Nb₂BiS₆ in #12, biaxially strained by -1.5% in the (001) plane, cell otherwise fixed; HSE; computed band-gap energy 0.0 eV
C₃H₂₀N₄O₁₀ in #42, P = 1 GPa; PBEsol+D3; computed band-gap energy 5.3 eV